DFT-r2SCAN predicts that the (221) surface of NaBiS2 (space group C2/c) has a surface energy of 0.31 J/m2. DFT-r2SCAN predicts that the (100) surface of Ti7GeO16 (space group Pmmm) has a surface energy of 0.90 J/m2. r2SCAN+rVV10 gives GeSe2(1 0 0) (space group P2_1/c) a surface energy of 0.13 J/m2. r2SCAN+rVV10 gives KGaAl2SnP4(11-20) (space group P6_3mc) a surface energy of 1.03 J/m2.